DFT results

With DFT-HSE06, we obtain for neutral Ru on the vanadium site (site 1 of 2) in monoclinic Ir3Ru3V2 (No. 6) (32-atom cell) a density of states within about 0.4 eV of the Fermi level of 0.561 states/eV per atom.
With DFT-PBEsol, we obtain for a (010) slab of monoclinic rubidium ozonide (RbO3) (No. 14) (14.1 Å film) a mean distance to the nearest neighbour of 1.723 Å, a distance between the film's outermost nuclei of 12.50 Å and a shortest distance between two atoms of 1.318 Å.
Calculations on orthorhombic ZnAg2Ca3 (100) (No. 65) (10.2 Å film) with DFT-r2SCAN (remark: doubtful: it includes the strain energy of another functional's geometry) yield a surface energy of 0.6 J/m².
With HSE03, we obtain for a sheet of HfPt2S3Se3 (Cm) (2 layers) (remark: doubtful) an ionization potential of 5.9 eV.
Calculations on the (100) surface of CsNa2TaS4 (I-42m) (3.6 Å film) with PET-MAD-S 1.6+D3(BJ) (machine-learned potential) yield a surface energy of 0.4 J/m².
With DFT-PBEsol, we obtain for B1 sodium chloride a lattice constant a of 5.610 Å, a density of 2.198 g/cm³, a mean distance to the nearest neighbour of 2.805 Å and a mean distance from Cl to its 6 nearest neighbours of 2.805 Å. Experiment gives it a = 5.63 Å (NaCl type, 298 K) and a density of 2.16 g/cm³ (300 K).
Calculations on the (11-20) surface of CaNbB4 (P6/mmm) (9.3 Å film) with DFT-HSE06 yield a theoretical band gap of 0.0 eV.
Calculations on a Ni substitutional on Co in cubic CoTaGe (No. 216) (1 in 8) with SevenNet-l3i5 (machine-learned potential) yield a substitution energy of -0.2 eV.
Calculations on trigonal ordered Ba0.5Ca0.5ZnGe (No. 164) with PET-OMAD-S (machine-learned potential) (remark: without LO-TO splitting) yield a highest zone-center phonon frequency of 217 cm⁻¹.
With DFT-HSE06, we obtain for a Sb substitutional on S (next to 2 Ba, 3 K and 1 Th) in monoclinic ThBaK2S4 (No. 10) (1 in 16) a theoretical gap between filled and empty levels of 1.018 eV, a net spin moment of the cell of 1 μB and a largest spin moment on one atom of 0.493 μB.
Calculations on orthorhombic Cd2MgSe3 (010) (No. 44) (12.8 Å film) with N12 (remark: doubtful: it includes the strain energy of another functional's geometry) yield a surface energy of 0.3 J/m².
Calculations on tetragonal RhRu2Ta (No. 123) with DFT-PBEsol yield a density of states within about 0.4 eV of the Fermi level of 0.934 states/eV per atom.
Calculations on Se substituting for Te (4-fold site) in PdTe4 (Pmna) (1 in 32) with DFT (LDA) (remark: doubtful: it includes the strain energy of another functional's geometry) yield a substitution energy of 0.1 eV.
Calculations on a neutral Co vacancy in C15 Co2Sc (24-atom cell, Sc-rich) with DFT-r2SCAN yield a formation energy of 1.6 eV.
Calculations on orthorhombic ordered Hf0.5Zr1.5Ti2Al3 (No. 44) with DFT-PBEsol yield a density of states within about 0.4 eV of the Fermi level of 0.659 states/eV per atom and an energy of mixing from Hf2Ti2Al3 and Zr2Ti2Al3 in the P6/mmm structure of 0.236 meV/atom.
With DFT-PBEsol, we obtain for C substituting for Ge (next to 4 Ge, 2 Mo, 1 Si and 3 W) in WMo2Ge4Si2 (Fmm2) (25% C) a density of states within about 0.4 eV of the Fermi level of 0.377 states/eV per atom.